DFT results

## tetragonal (P42/nmc) Hf0.25Zr0.75O2 with Sc on 6.25% of the cation sites and compensating vacancies on 1.56% of the O sites, stress-free, one quasi-random Zr23Hf7Sc2O63 cell
GGA-PBEsol results
remark: not checked against measurements
smallest of the three pseudocubic lattice parameters: 5.061 Å
intermediate pseudocubic lattice parameter: 5.061 Å
longest pseudocubic lattice constant: 5.151 Å

## Te-doped orthorhombic Pbcn Hf0.5Zr0.5O2 with 12.5% of cation sites doped, no applied stress, one SQS realization with cell contents Hf14Zr14Te4O64
r2SCAN+rVV10 results
remark: not checked against measurements
smallest of the three pseudocubic lattice parameters: 5.046 Å
intermediate pseudocubic lattice parameter: 5.197 Å
longest pseudocubic lattice constant: 5.582 Å

## lanthanum-doped Hf0.5Zr0.5O2, antipolar orthorhombic phase (Pbca), 12.5% of cation sites doped, 3.12% of oxygen sites vacant as compensation, no applied stress, one SQS realization with cell contents Hf14Zr14La4O62
GGA-PBEsol results
remark: not checked against measurements
smallest of the three pseudocubic lattice parameters: 5.074 Å
intermediate pseudocubic lattice parameter: 5.150 Å
longest pseudocubic lattice constant: 5.280 Å

## antipolar orthorhombic (Pbca) HfO2 with Si on 6.25% of the cation sites, clamped to the polar phase's (001) plane at +3% biaxial strain, in its own lowest orientation, one quasi-random Hf30Si2O64 cell
GGA-PBEsol results
remark: not checked against measurements
smallest of the three pseudocubic lattice parameters: 4.866 Å
intermediate pseudocubic lattice parameter: 5.137 Å
longest pseudocubic lattice constant: 5.423 Å

## P42/nmc-phase Hf0.5Zr0.5O2 with 6.25% Ge cation substitution and uncompensated vacancies on 1.56% of the O sites, no applied stress, one SQS realization with cell contents Hf15Zr15Ge2O63
DFT-LDA results
remark: not checked against measurements; the tetragonal cell is distorted, and is tetragonal only on average
smallest of the three pseudocubic lattice parameters: 5.015 Å
intermediate pseudocubic lattice parameter: 5.017 Å
longest pseudocubic lattice constant: 5.111 Å

## antipolar Pbca phase of ZrO2 with 6.25% of the cations replaced by La, another 6.25% by Ga and 3.12% of the O atoms removed for charge compensation, no applied stress, one SQS realization with cell contents Zr28La2Ga2O62
r²SCAN results
remark: not checked against measurements
smallest of the three pseudocubic lattice parameters: 5.087 Å
intermediate pseudocubic lattice parameter: 5.150 Å
longest pseudocubic lattice constant: 5.244 Å

## antimony-doped tetragonal Hf0.5Zr0.5O2 (space group P42/nmc) with Sb on 18.8% of its cation sites and compensating vacancies on 4.69% of its O sites, no applied stress, one SQS realization with cell contents Hf13Zr13Sb6O61
GGA-PBEsol results
remark: not checked against measurements; the tetragonal cell is distorted, and is tetragonal only on average
smallest of the three pseudocubic lattice parameters: 5.123 Å
intermediate pseudocubic lattice parameter: 5.153 Å
longest pseudocubic lattice constant: 5.163 Å

## polar orthorhombic (Pca21) HfO2 with Al on 6.25% of the cation sites and compensating vacancies on 1.56% of the O sites, clamped to the polar phase's (111) plane at -1% biaxial strain, in its own lowest orientation, one quasi-random Hf30Al2O63 cell
DFT-LDA results
remark: not checked against measurements
smallest of the three pseudocubic lattice parameters: 4.951 Å
intermediate pseudocubic lattice parameter: 4.961 Å
longest pseudocubic lattice constant: 5.144 Å

## yttrium and cerium co-doped monoclinic HfO2 (P21/c) on 12.5% and 6.25% of cation sites respectively, with 3.12% of O sites vacant for charge compensation, no applied stress, one SQS realization with cell contents Hf26Y4Ce2O62
DFT-LDA results
smallest of the three pseudocubic lattice parameters: 5.141 Å
intermediate pseudocubic lattice parameter: 5.158 Å
longest pseudocubic lattice constant: 5.293 Å

## polar orthorhombic (Pca21) Hf0.5Zr0.5O2 with Al on 6.25% of the cation sites and compensating vacancies on 1.56% of the O sites, clamped to the polar phase's (001) plane at -1% biaxial strain, in its own lowest orientation, one quasi-random Hf15Zr15Al2O63 cell
GGA-PBEsol results
remark: not checked against measurements
smallest of the three pseudocubic lattice parameters: 4.964 Å
intermediate pseudocubic lattice parameter: 5.075 Å
longest pseudocubic lattice constant: 5.178 Å

## scandium-doped tetragonal HfO2 (space group P42/nmc) with Sc on 6.25% of its cation sites and compensating vacancies on 1.56% of its O sites, lattice-matched to the polar phase's (111) plane under +1% biaxial strain, own minimum-energy orientation, cation disorder from a single Hf30Sc2O63 SQS
r2SCAN+rVV10 results
remark: not checked against measurements; the tetragonal cell is distorted, and is tetragonal only on average
smallest of the three pseudocubic lattice parameters: 5.047 Å
intermediate pseudocubic lattice parameter: 5.098 Å
longest pseudocubic lattice constant: 5.156 Å

## Sc,H-codoped monoclinic HfO2 (P21/c) with Sc on 3.12% of cation sites and H on 1.56% of anion sites, no applied stress, one SQS realization with cell contents Hf31ScO63H
r2SCAN+rVV10 results
remark: not checked against measurements
smallest of the three pseudocubic lattice parameters: 5.093 Å
intermediate pseudocubic lattice parameter: 5.177 Å
longest pseudocubic lattice constant: 5.263 Å

## tetragonal (P42/nmc) HfO2 with Sr on 6.25% of the cation sites and compensating vacancies on 3.12% of the O sites, clamped to the polar phase's (001) plane at 0% biaxial strain, in its own lowest orientation, one quasi-random Hf30Sr2O62 cell
DFT-LDA results
remark: not checked against measurements; the tetragonal cell is distorted, and is tetragonal only on average
smallest of the three pseudocubic lattice parameters: 4.981 Å
intermediate pseudocubic lattice parameter: 5.048 Å
longest pseudocubic lattice constant: 5.206 Å

## polar orthorhombic (Pca21) ZrO2 with Ba on 3.12% of the cation sites and compensating vacancies on 1.56% of the O sites, lattice-matched to the polar phase's (001) plane under -3% biaxial strain, own minimum-energy orientation, cation disorder from a single Zr31BaO63 SQS
r²SCAN results
remark: not checked against measurements
smallest of the three pseudocubic lattice parameters: 4.922 Å
intermediate pseudocubic lattice parameter: 5.149 Å
longest pseudocubic lattice constant: 5.361 Å

## monoclinic (P21/c) HfO2 with Ba on 3.12% of the cation sites and compensating vacancies on 1.56% of the O sites, clamped to the polar phase's (001) plane at +1% biaxial strain, in its own lowest orientation, one quasi-random Hf31BaO63 cell
r²SCAN results
remark: not checked against measurements
smallest of the three pseudocubic lattice parameters: 5.083 Å
intermediate pseudocubic lattice parameter: 5.250 Å
longest pseudocubic lattice constant: 5.322 Å

## aluminum-doped HfO2, antipolar orthorhombic phase (Pbca), 6.25% of cation sites doped, 1.56% of oxygen sites vacant as compensation, no applied stress, one SQS realization with cell contents Hf30Al2O63
r2SCAN+rVV10 results
remark: not checked against measurements
smallest of the three pseudocubic lattice parameters: 4.981 Å
intermediate pseudocubic lattice parameter: 5.023 Å
longest pseudocubic lattice constant: 5.189 Å

## P21/c Hf0.5Zr0.5O2, lattice-matched to the polar phase's (011) plane under +1% biaxial strain, own minimum-energy orientation, cation disorder from a single Hf16Zr16O64 SQS
DFT-LDA results
remark: not checked against measurements
smallest of the three pseudocubic lattice parameters: 4.934 Å
intermediate pseudocubic lattice parameter: 5.203 Å
longest pseudocubic lattice constant: 5.250 Å

## lanthanum and molybdenum co-doped HfO2, antipolar orthorhombic phase (Pbca), at 12.5% and 6.25% of cation sites, respectively, no applied stress, one SQS realization with cell contents Hf26La4Mo2O64
r2SCAN+rVV10 results
remark: not checked against measurements
smallest of the three pseudocubic lattice parameters: 5.079 Å
intermediate pseudocubic lattice parameter: 5.123 Å
longest pseudocubic lattice constant: 5.287 Å

## germanium-doped tetragonal-phase ZrO2 (P42/nmc), doping level 6.25% of cation sites, lattice-matched to the polar phase's (001) plane under -3% biaxial strain, own minimum-energy orientation, cation disorder from a single Zr30Ge2O64 SQS
r2SCAN+rVV10 results
remark: not checked against measurements
smallest of the three pseudocubic lattice parameters: 4.891 Å
intermediate pseudocubic lattice parameter: 5.137 Å
longest pseudocubic lattice constant: 5.269 Å

## monoclinic Hf0.5Zr0.5O2, space group P21/c, doped with beryllium (3.12% of cation sites) and containing 1.56% compensating oxygen vacancies, lattice-matched to the polar phase's (111) plane under -2% biaxial strain, own minimum-energy orientation, cation disorder from a single Zr16Hf15BeO63 SQS
r2SCAN+rVV10 results
remark: not checked against measurements; the monoclinic phase is strongly distorted
smallest of the three pseudocubic lattice parameters: 5.064 Å
intermediate pseudocubic lattice parameter: 5.132 Å
longest pseudocubic lattice constant: 5.319 Å

## polar orthorhombic (Pca21) ZrO2 with Sc on 6.25% of the cation sites and compensating vacancies on 1.56% of the O sites, clamped to the polar phase's (001) plane at 0% biaxial strain, in its own lowest orientation, one quasi-random Zr30Sc2O63 cell
GGA-PBEsol results
remark: not checked against measurements
smallest of the three pseudocubic lattice parameters: 5.050 Å
intermediate pseudocubic lattice parameter: 5.081 Å
longest pseudocubic lattice constant: 5.246 Å

## monoclinic (P21/c) Hf0.5Zr0.5O2 with Ca on 6.25% of the cation sites and compensating vacancies on 3.12% of the O sites, clamped to the polar phase's (111) plane at 0% biaxial strain, in its own lowest orientation, one quasi-random Hf15Zr15Ca2O62 cell
r2SCAN+rVV10 results
remark: not checked against measurements; the monoclinic phase is strongly distorted
smallest of the three pseudocubic lattice parameters: 5.095 Å
intermediate pseudocubic lattice parameter: 5.176 Å
longest pseudocubic lattice constant: 5.390 Å

## aluminum and cerium co-doped monoclinic Hf0.5Zr0.5O2 (P21/c) on 6.25% and 3.12% of cation sites respectively, with 1.56% of O sites vacant for charge compensation, no applied stress, one SQS realization with cell contents Zr15Hf14Al2CeO63
DFT-LDA results
remark: not checked against measurements
smallest of the three pseudocubic lattice parameters: 5.072 Å
intermediate pseudocubic lattice parameter: 5.132 Å
longest pseudocubic lattice constant: 5.225 Å

## P42/nmc-phase Hf0.5Zr0.5O2 with 6.25% Sn cation substitution and uncompensated vacancies on 3.12% of the O sites, no applied stress, one SQS realization with cell contents Hf15Zr15Sn2O62
r2SCAN+rVV10 results
remark: not checked against measurements
smallest of the three pseudocubic lattice parameters: 5.073 Å
intermediate pseudocubic lattice parameter: 5.075 Å
longest pseudocubic lattice constant: 5.194 Å